r2SCAN+rVV10 gives an O atom (bonded to C, and to In of the surface; accepting an H bond from O) of intact adsorbed hexafluoroacetylacetone (enol) on bare (111) surface of cubic bixbyite In₂O₃ (adsorbed at an areal density of 0.56/nm²) a length of the O–C bond of 1.33 Å, a distance from adsorbate O to the bonded surface In atom of 2.23 Å, a H···acceptor distance of the hydrogen bond accepted from O of 1.52 Å and a vertical offset Δz from the highest non-H atom of the pre-adsorption surface of 1.0 Å.
DFT-LDA gives an antiparallel bilayer of GaSe-type AlSe on HfSe2 midway between AbC AccA and AbC BaaB stacking (sites lettered from the bottom, anions in capitals, strained to a common lattice) (remark: not checked against measurements) an energy relative to AbC AccA stacking of 23.14 meV per unit cell, a vertical separation between the closest atomic planes of neighboring layers of 3.162 Å and a potential step ΔV (upper minus lower vacuum) of 96.9 mV.
ωB97M-V//ωB97X-D3(BJ) predicts that the polar dissociation of an isolated WCl₅(NiPr₂) molecule to WCl₄(NiPr₂)⁺ and Cl⁻ by electron impact (remark: not checked against measurements) has an Eth (thermochemical, 0 K) of 5.76 eV.
ωB97X-D3(BJ) (ωB97X-V for some structures) gives the vapor-phase oxidative addition (OA) step RuCl₂(CO)₂ + SiH₂Cl₂ → Ru(SiH₂Cl)Cl₃(CO)₂ (remark: a species has a lower, rearranged form; a species is a high-lying triplet, not what would really form) a ΔS of reaction at 1 bar and 298 K of -135.2 J/(mol K) and a ΔZPVE from reactants to products of -4.2 kJ/mol.
r2SCAN on HSE06 geometries predicts that a beryllium-for-gallium substitution complexed with a hafnium-for-gallium substitution in β-Ga₂O₃ (#12) (charge +1, spin 1/2, on the Ga site with 4 O at a mean 1.84 Å and the Ga site with 6 O at a mean 2.00 Å, about C1 symmetry, nucleus: Ga with 6 O at 1.91 to 2.11 Å, 2.11 Å from the atom with the most spin) (remark: the isotropic part lacks core polarization; in a test radical the isotropic part was over 25% off the all-electron value) has an isotropic hyperfine parameter a(⁶⁹Ga) of -46.4 MHz and an axial hyperfine coupling constant b of ⁶⁹Ga (with A∥ = a + 2b) of -1.11 MHz.
harmonic transition-state theory on r2SCAN+rVV10//rev-vdW-DF2 gives the reaction HCl* + O* → OH* + Cl* on Ni(111) (remark: the same calculation in rev-vdW-DF2 missed its lab check on barriers; the path may rise further; only an estimate, as no saddle converged) a common logarithm of the rate constant of the forward reaction in s⁻¹ per site, at 200 °C and unit coverages of 13.0, a common logarithm of the rate constant of the forward reaction in s⁻¹ per site, at 300 °C and unit coverages of 12.7, a common logarithm of the rate constant of the forward reaction in s⁻¹ per site, at 400 °C and unit coverages of 12.4 and a log10 kb (s⁻¹ per site, unit coverages) at 300 °C of -1.5.
HSE06 on r2SCAN geometries predicts that a primary Mo recoil in Mo1 S2 (2H polytype, 6 S bonds, 150-atom cell, 0 K, lattice relaxed with r2SCAN+rVV10, recoil direction [-1 0.73 0.27 -0.02], 55° from a bond, straight path passing 0.8 Å from the Mo atom 3.1 Å ahead, single trajectory, initial kinetic energy 42.8 eV) (remark: not checked against measurements; run without spin, though a magnetic state lies lower) has an E_stored (relaxed defect configuration) of 9.83 eV.
LC-ωPBE-D3(BJ)/SMD//B3LYP-D4 with no outer waters predicts that the aqueous conversion of [Ti(C6H13NO3)(OH)2] (distorted octahedral, singlet, ligand bound by 2 alcohol O, 1 alcohol OH and 1 amine N, protonated at coordinated alcohol O) to [Ti(C6H12NO3)(OH)] (trigonal bipyramidal, singlet, ligand bound by 3 alcohol O and 1 amine N) (balanced by liquid water; ligand, in any protonation state: triethanolamine) (remark: not checked against measurements) has a standard free energy change ΔG° at 25 °C of -19.8 kJ/mol.
LAK ΔSCF on r2SCAN geometries gives an O atom (neighbours Ga at 1.90 Å (which has 4 O), Zn at 2.06 Å (4 O), In at 2.10 Å (4 O), In at 2.29 Å (5 O); 2.2 Å from the defect) at an O vacancy (charge +2; the missing O was bonded to 2 In, 1 Ga and 1 Zn; nearest metals In at 2.1 Å, Zn at 2.3 Å, Ga at 2.5 Å, In at 2.7 Å and In at 3.4 Å) in amorphous In-Ga-Zn oxide (In:Ga:Zn = 4:2:3) (remark: not checked against measurements; a learned potential made the glass; without the cell's charged background, about 0.2 eV higher per unit of positive charge) an O 1s binding energy relative to the average for oxygen in the defect-free film of 0.83 eV.
r2SCAN meta-GGA gives an In atom (with a share of the trapped electrons; neighbours O at 2.06, 2.13, 2.16 and 2.21 Å; nearest metal In at 3.02 Å; 2.19 Å from the defect) at an O vacancy (charge 0; the missing O was bonded to 3 In; nearest metals In at 1.8 Å, In at 1.9 Å, In at 2.2 Å, Zn at 3.4 Å and Zn at 3.5 Å) in amorphous indium-zinc oxide (5:1 In:Zn) (remark: such values missed their lab check, which had only other elements; a learned potential made the glass; it may ionize in a larger cell; includes a lasting rearrangement of the glass) a ¹¹⁵In NQCC (C_Q) of 324 MHz and an EFG asymmetry parameter η of 0.46.
r2SCAN + Landauer transport gives the (202̄5)[12̄10] symmetrical tilt boundary in hexagonal close-packed titanium (remark: this method missed its lab check) an area-specific resistance of 1.50 fΩ m², a 1 − T̄ (T̄ = mean electron transmission probability) of 49.7 % and a Landauer G/A of 0.3317 ×10¹⁵ S/m².
rev-vdW-DF2 predicts that one Mg adatom on a bare (010)-oriented NiSi surface (Pnma cell with its shortest axis along b) (remark: the same calculation in r2SCAN+rVV10 missed its lab check on metal adatoms; probably depends on the cell's size; the thin slab distorts; the surface is metastable, as it has a lower form) has a ΔE_ads from the free atom (negative = exothermic) of -2.221 eV.
HSE06 hybrid DFT predicts that a calcium-for-aluminum substitution complexed with a lanthanum-for-aluminum substitution in α-Al₂O₃ (charge 0, spin 1/2, about C1 symmetry, nucleus: O with 4 Al at 1.85 to 1.99 Å, 2.58 Å from the atom with the most spin) has an isotropic hyperfine interaction with the oxygen-17 nucleus of -2.73 MHz, a ¹⁷O anisotropic HFCC A_aniso (A∥ = A_iso + 2A_aniso) of -3.83 MHz, a nuclear quadrupole coupling constant of ¹⁷O of 2.43 MHz, an EFG asymmetry parameter η of 0.56, a net spin within the atom's Voronoi cell of 0.020 electrons and a s contribution to the site's PAW-sphere spin magnetisation of 0.001 electrons.
RPBE//rev-vdW-DF2 gives SiH3CH3 adsorbed on Si-terminated PtSi(011) (axes b < a < c) precovered with 7.6 F per nm² (1.58 nm² cell) (remark: the same calculation in rev-vdW-DF2 missed its lab check on clean surfaces; the surface itself rearranges; the layer rearranges into a lower form than its reference; it may split as it lands; the layer has a lower arrangement that the search missed; may include a further rebuilding of the surface; it binds differently on the clean surface) an E_ads − E_ads(clean surface), positive if weaker of 0.09 eV.
r2SCAN+rVV10 predicts that hydroxylated h-La₂O₃(0001) (rearranged, surface OH) after OH → Br substitution at 5.0 nm⁻² (surface area of 1.20 nm² per cell) (remark: a rebuilt layer, which a real surface needn't reach) has an E_vac(modified) − E_vac(unmodified), each relative to the potential deep in the slab of 2.44 eV.
G0W0@ωB97X-D3(BJ)//ωB97X-D3(BJ) gives gaseous MoCl5(OMe2) (name: pentachloro(dimethyl ether)molybdenum) (remark: not checked against measurements) an IE of occupied level 7, numbered from the top with degenerate levels merged of 11.8 eV, an IE of occupied level 8, numbered from the top with degenerate levels merged of 12.5 eV, an IE of occupied level 9, numbered from the top with degenerate levels merged of 12.9 eV, an IE of occupied level 10, numbered from the top with degenerate levels merged of 13.2 eV, an IE of occupied level 11, numbered from the top with degenerate levels merged of 13.6 eV and an IE of occupied level 12, numbered from the top with degenerate levels merged of 13.9 eV.